LDA gives the point defect Zn_Hg in hexagonal MgPtHgSi in P6_3mc (1 in 8) an electronic density of states near the Fermi level (within about 0.4 eV) of 0.331 states/eV per atom.
r2SCAN gives the point defect S_W^{0} (next to 5 S and 1 Se) in a sheet of W2MoS5Se (27-atom cell) an out-of-plane distance between the outermost atoms of 3.374 angstrom, an average displacement of first-nearest-neighbor atoms away from the defect site of 0.056 angstrom and a largest displacement of a host atom of 0.129 angstrom.
PBEsol gives ZrTa2Ga9 in C2/m a minimum interatomic distance of 2.678 angstrom.
PBE gives a (100)-oriented orthorhombic CdMnS2 surface in Pmn2_1 (6.1 Å film) a max. atomic spin moment ms of 4.064 μB.
r2SCAN predicts that the point defect V_O^{0} (next to 1 Ir and 2 Ti) in orthorhombic TiIrO4 in Cmmm (24-atom cell) has an average displacement of first-nearest-neighbor atoms away from the defect site of -0.026 angstrom and a largest displacement of a host atom of 0.513 angstrom.
LDA predicts that a (11-20)-oriented rhombohedral Hg5S3Se2 surface in R3m (4.2 Å film) (remark: doubtful: it includes the strain energy of another functional's geometry) has a surface energy per unit area of 0.26 J/m².
r2SCAN gives hexagonal W3Pd3SiGe2 in P-6 an electronic density of states near the Fermi level (within about 0.4 eV) of 0.557 states/eV per atom.
PBE predicts that trigonal AlGa2B3N3P3 in P31m has a bulk modulus K of 158 GPa.
PET-OMat-S (machine-learned potential) gives cubic Na4MoWO8 in F-43m a bulk modulus K of 52 GPa.
PBEsol gives monoclinic In5GaAl4P4As6 in Pm an atomic volume of 24.3 Å³ per atom.
PBEsol predicts that a (11-20)-oriented rhombohedral CaInAlO4 surface in R3m (6.8 Å film) has a surface energy per unit area of 0.72 J/m².
revPBE+D3(BJ) gives the point defect Ga_Al (next to 4 As) in rhombohedral Al2PAs in R3m (1 in 16) (remark: doubtful: it includes the strain energy of another functional's geometry) a ΔE_sub of 0.18 eV.